First-principles data

WMo4Al (C2/m)
functional: r2SCAN meta-GGA
electrons per atom (filled shells, W 5d): 4.8
band centre from the Fermi level (filled shells, W 5d): -2.82 eV
electrons per atom (filled shells, Mo 4d): 5.2
band centre from the Fermi level (filled shells, Mo 4d): -2.49 eV
electrons per atom (filled shells, Al 3p): 2.2
band centre from the Fermi level (filled shells, Al 3p): -3.10 eV

C5H11O6P (P-1)
functional: r²SCAN+rVV10
gap slope with pressure: 83.7 meV/GPa
theoretical gap slope with log volume: -1.03 eV
theoretical least direct gap slope with log volume: -1.25 eV
hydrostatic bulk modulus: 12.3 GPa